First-principles data

[r2SCAN] Ti2Ni2Pt2ZnAl (P-4m2): real permittivity ε′ at 633 nm = 8.4, ε_2 at 633 nm = 18
[r2SCAN] ScW2Mo8 (C2/m): real permittivity ε′ at 633 nm = -1.7, ε_2 at 633 nm = 31
[r2SCAN] Zr5Pb3P (P6_3/mcm): real permittivity ε′ at 633 nm = 5.5, ε_2 at 633 nm = 22
[r2SCAN] CaNi2Cu10 (Fmmm): real permittivity ε′ at 633 nm = -10, ε_2 at 633 nm = 15
[r2SCAN] CaTaNb2O8 (Cmmm): real permittivity ε′ at 633 nm = 4.5, ε_2 at 633 nm = 0.18
[r2SCAN] Ir2B (P6_3/mmc): real permittivity ε′ at 633 nm = -0.12, ε_2 at 633 nm = 23
[r2SCAN] LaPdGa2 (Cmmm): real permittivity ε′ at 633 nm = -3.9, ε_2 at 633 nm = 14
[r2SCAN] NiAs-type cobaltous sulfide (P6_3/mmc): real permittivity ε′ at 633 nm = 3.7, ε_2 at 633 nm = 15
[r2SCAN] HfCuB (Cmcm): real permittivity ε′ at 633 nm = 8.9, ε_2 at 633 nm = 19
[r2SCAN] LaOs2 (P6_3/mmc): real permittivity ε′ at 633 nm = -4.9, ε_2 at 633 nm = 34
[r2SCAN] Ti2RhPtAl2 (P-6m2): real permittivity ε′ at 633 nm = -5.5, ε_2 at 633 nm = 21
[r2SCAN] perovskite europium(II) titanate (Pm-3m): real permittivity ε′ at 633 nm = 3.4, ε_2 at 633 nm = 1.5
[r2SCAN] NiZnGa (Pmmm): real permittivity ε′ at 633 nm = -3.7, ε_2 at 633 nm = 9.0
[r2SCAN] BaPd2InGa (P4/nmm): real permittivity ε′ at 633 nm = -12, ε_2 at 633 nm = 14
[r2SCAN] Ti3TaCo4 (R-3m): real permittivity ε′ at 633 nm = 12, ε_2 at 633 nm = 18
[r2SCAN] YRh4Al3 (R-3m): real permittivity ε′ at 633 nm = -0.55, ε_2 at 633 nm = 18